Calculated properties

Na2TaNbO6 (R3), neutral Nb vacancy, 40-atom cell, from the pure elements | DFT (PBE) | E_form: 16.88 eV